Formula & Space group & Case & Method & Remark & Result \\
\hline
zinc indium fluoride ZnInF₆ & R-3 & - & HSE & - & density of states N(E) averaged over approximately E_F ± 0.2 eV 0.363 states/eV per atom \\
MgCd5 & P-62m & - & r²SCAN & - & density of states N(E) averaged over approximately E_F ± 0.2 eV 0.243 states/eV per atom; ħω_p (directional average) 6.630 eV; Drude plasma frequency for light polarized in the basal plane 5.843 eV; c-axis Drude plasma frequency 7.975 eV; bulk resistivity × MFP, directional mean 14.14 10⁻¹⁶ Ω m²; in-plane ρλ product 16.99 10⁻¹⁶ Ω m² \\
Ta & Im-3m & +2.25% shear strain between [110] and [001] & HSE12s & - & density of states N(E) averaged over approximately E_F ± 0.2 eV 1.115 states/eV per atom; average band velocity magnitude at E_F 6.771 10⁵ m/s \\
intermetallic V₅Pt & Cmmm & in the unit cell of V₅Ni & HSE & - & density of states N(E) averaged over approximately E_F ± 0.2 eV 0.541 states/eV per atom \\
ZnSi & P21/m & - & r2SCAN-L & - & density of states N(E) averaged over approximately E_F ± 0.2 eV 0.202 states/eV per atom \\
tungsten ruthenium germanide WRu₂Ge & P4/mmm & - & HSE & - & density of states N(E) averaged over approximately E_F ± 0.2 eV 0.443 states/eV per atom; average band velocity magnitude at E_F 6.336 10⁵ m/s; modulus of rigidity (Hill average) 124.2 GPa; modulus of elasticity (Hill average) 327.8 GPa; stiffness matrix element C11 541.5 GPa; stiffness matrix element C12 145.7 GPa \\
tantalum zirconium sulfide TaZr₂S₆ & P-3m1 & - & optB88-vdW & - & density of states N(E) averaged over approximately E_F ± 0.2 eV 0.323 states/eV per atom \\
D022 TaPd3 & I4/mmm & -1.5% biaxial strain in the (001) plane & HSE & - & density of states N(E) averaged over approximately E_F ± 0.2 eV 0.257 states/eV per atom; average band velocity magnitude at E_F 7.045 10⁵ m/s; total energy per atom referenced to zero strain 7.684 meV atom⁻¹; mean in-plane stress σ_∥ (positive = tensile) -5.697 GPa \\
TiTaNb2Ge2 & P4mm & - & PBEsol+SOC & - & density of states N(E) averaged over approximately E_F ± 0.2 eV 0.505 states/eV per atom \\
Ti4Fe & I4/m & at 12 GPa & AM05 & - & density of states N(E) averaged over approximately E_F ± 0.2 eV 1.197 states/eV per atom \\
intermetallic Mg₄RhAg & P4/mmm & 3 GPa & HSE & - & density of states N(E) averaged over approximately E_F ± 0.2 eV 0.222 states/eV per atom \\
palladium gallium sulfide PdGa₂S₄ & C2/m & in the unit cell of FeGa₂S₄ & DFT-LDA & - & density of states N(E) averaged over approximately E_F ± 0.2 eV 0.482 states/eV per atom \\
thallium erbium telluride TlErTe₂ & R-3m & - & GGA-PBEsol & not the ground state; doubtful & density of states N(E) averaged over approximately E_F ± 0.2 eV 1.841 states/eV per atom \\
In2GaN2As & P3m1 & - & rev-vdW-DF2 & - & density of states N(E) averaged over approximately E_F ± 0.2 eV 0.103 states/eV per atom \\
palladium manganese boride PdMn₃B₂ & Fmm2 & - & HSE & - & density of states N(E) averaged over approximately E_F ± 0.2 eV 0.228 states/eV per atom; spin polarisation near the Fermi level 12.09 %; maximum site-projected spin moment 3.868 Bohr magnetons \\
titanium niobium nitride Ti₂Nb₃N₅ & P-6m2 & - & DFT-LDA & - & density of states N(E) averaged over approximately E_F ± 0.2 eV 0.514 states/eV per atom; maximum site-projected spin moment 0.000 Bohr magnetons \\
indium selenide In₂Se & P-3m1 & (11-20) biaxial strain, ε = -0.5% & optB86b-vdW & - & density of states N(E) averaged over approximately E_F ± 0.2 eV 0.299 states/eV per atom; average band velocity magnitude at E_F 8.270 10⁵ m/s; total energy per atom referenced to zero strain 0.306 meV atom⁻¹; mean in-plane stress σ_∥ (positive = tensile) -0.317 GPa \\
intermetallic Ta₄Nb₃W & P4/mmm & - & vdW-DF3-opt2 & - & density of states N(E) averaged over approximately E_F ± 0.2 eV 1.275 states/eV per atom \\
zirconium aluminum silicide ZrAl₂Si₂ & P-3m1 & - & GGA-PBEsol & - & density of states N(E) averaged over approximately E_F ± 0.2 eV 0.254 states/eV per atom; modulus of rigidity (Hill average) 48.45 GPa; modulus of elasticity (Hill average) 125.7 GPa; stiffness matrix element C11 157.7 GPa; stiffness matrix element C12 77.85 GPa; stiffness matrix element C13 74.09 GPa \\
inverse perovskite La₃InO & - & [110] axis strained uniaxially by +2.25% & GGA-PBEsol & - & density of states N(E) averaged over approximately E_F ± 0.2 eV 0.626 states/eV per atom; total energy per atom referenced to zero strain 3.878 meV atom⁻¹; uniaxial tensile stress (negative in compression) 2.120 GPa \\
hafnium zirconium tantalum silicide HfZrTa₂Si₂ & Fmm2 & - & vdW-DF3-opt2 & - & density of states N(E) averaged over approximately E_F ± 0.2 eV 0.546 states/eV per atom \\
Y₂Cu₂GeSn & P-6m2 & in the unit cell of La₂Cu₂GeSn & PBEsol+SOC & - & density of states N(E) averaged over approximately E_F ± 0.2 eV 0.473 states/eV per atom \\
titanium platinum selenide TiPtSe₄ & P-3m1 & - & r2SCAN+D3(BJ)-ATM & - & density of states N(E) averaged over approximately E_F ± 0.2 eV 0.211 states/eV per atom \\
Ru5Al & P-62m & - & r²SCAN & - & density of states N(E) averaged over approximately E_F ± 0.2 eV 1.204 states/eV per atom; ħω_p (directional average) 4.351 eV; Drude plasma frequency for light polarized in the basal plane 4.368 eV; c-axis Drude plasma frequency 4.318 eV; bulk resistivity × MFP, directional mean 8.752 10⁻¹⁶ Ω m²; in-plane ρλ product 8.871 10⁻¹⁶ Ω m² \\
TiVCSi & Pmm2 & - & r2SCAN+SOC & - & density of states N(E) averaged over approximately E_F ± 0.2 eV 0.594 states/eV per atom \\
intermetallic Y₃Co₂Zn & P4/mmm & - & GGA-PBEsol & - & density of states N(E) averaged over approximately E_F ± 0.2 eV 0.631 states/eV per atom; spin polarisation near the Fermi level 1.72 %; modulus of rigidity (Hill average) 39.87 GPa; modulus of elasticity (Hill average) 103.1 GPa; stiffness matrix element C11 152.4 GPa; stiffness matrix element C12 47.28 GPa \\
anti-CdI2-type Ti₂O & - & - & DFT-LDA & - & density of states N(E) averaged over approximately E_F ± 0.2 eV 0.359 states/eV per atom; average band velocity magnitude at E_F 3.836 10⁵ m/s \\
SrMgHfPt2 & I-4m2 & - & GGA-PBEsol & - & density of states N(E) averaged over approximately E_F ± 0.2 eV 0.633 states/eV per atom; modulus of rigidity (Hill average) 28.17 GPa; modulus of elasticity (Hill average) 76.78 GPa; stiffness matrix element C11 117.4 GPa; stiffness matrix element C12 74.55 GPa; stiffness matrix element C13 78.49 GPa \\
intermetallic V₅Al & Cmmm & - & TM & - & density of states N(E) averaged over approximately E_F ± 0.2 eV 1.038 states/eV per atom \\
intermetallic TiHfNbIr & F-43m & - & GGA-PBEsol & - & density of states N(E) averaged over approximately E_F ± 0.2 eV 1.075 states/eV per atom; average band velocity magnitude at E_F 3.806 10⁵ m/s; modulus of rigidity (Hill average) 67.03 GPa; modulus of elasticity (Hill average) 180.1 GPa; stiffness matrix element C11 290.8 GPa; stiffness matrix element C12 142.7 GPa \\
Al₄NP₂Bi & Pmm2 & in the unit cell of Ga₄NP₂Bi & HSE & - & density of states N(E) averaged over approximately E_F ± 0.2 eV 0.211 states/eV per atom \\
indium hafnium antimonide InHfSb & P4/nmm & - & WC & - & density of states N(E) averaged over approximately E_F ± 0.2 eV 0.365 states/eV per atom \\